{"compound": "Co2Cr2Nb3V", "space_group": "Fmm2", "method": "r2SCAN-L", "computed bandgap [eV]": 0.00}
{"compound": "LiHg2AlSe4", "space_group": "I-4", "method": "PBEsol", "enthalpy of formation [eV atom⁻¹]": -0.63}
{"compound": "C2Hf3S2Ti", "space_group": "P-3m1", "system": "ordering with P-3m1 symmetry, 20% of pairs unlike", "method": "LDA", "mean density of states in a window of roughly ±0.4 eV centred on EF [states/eV per atom]": 0.237}
{"compound": "RhSn2", "space_group": "Cmce", "system": "-1% uniaxial strain parallel to [100]", "method": "r2SCAN+SOC", "remark": "doubtful: the average over energy may be far from the value at the Fermi level itself, and can even change the other way", "mean density of states in a window of roughly ±0.4 eV centred on EF [states/eV per atom]": 0.357}
{"compound": "ScZr2Rh4Zn", "space_group": "R-3m", "method": "TM", "mean density of states in a window of roughly ±0.2 eV centred on EF [states/eV per atom]": 0.627}
{"compound": "tellurium", "space_group": "Pm-3m", "system": "external pressure of 6 GPa", "method": "PBEsol", "mean density of states in a window of roughly ±0.2 eV centred on EF [states/eV per atom]": 0.495, "average band velocity magnitude at EF [10⁵ m/s]": 17.11}
{"compound": "CuF6La", "space_group": "R-3", "method": "PBEsol", "remark": "doubtful", "hole effective mass (harmonic mean over directions) [m_0]": 2.459}
{"compound": "HgGaSe2", "space_group": "I4/mcm", "system": "at 8 GPa", "method": "r2SCAN", "mean density of states in a window of roughly ±0.2 eV centred on EF [states/eV per atom]": 0.387}